1. ordered Ag2SiTe0.5Se2.5 in Cm: DFT (r2SCAN) mixing enthalpy with respect to Imm2 Ag2SiTe3 and Imm2 Ag2SiSe3 -9.707 meV per atom